First-principles data

4H-carborundum, Pd atom occupying a Si lattice site (PdSi), 4H polytype, charge +1, spin 1/2, on the hexagonal site of Si, about C3v symmetry
functional: PBEsol on HSE06 geometries
net spin magnetization summed over all C sites: 0.61 electrons
net spin magnetization summed over all Pd sites: 0.25 electrons
net spin magnetization summed over all Si sites: 0.14 electrons